Computed values

O vacancy near the interface of HfO2/SiO2 on Si(001) (model 2), d = 3.1 Å on the amorphous HfO$_2$ side of interface 3 (second SiO$_2$/HfO$_2$ interface), coordinated by 3 Hf by DFT-r2SCAN (remark: one site in one model; shallow levels aren't counted; a nearby site is lower; a lower state of another sort isn't counted; includes a wider rearrangement of the stack; a lower structure may be missing) -> stable charge with the Fermi level at the VBM of Si 2 e, stable charge with the Fermi level at the CBM of Si 1 e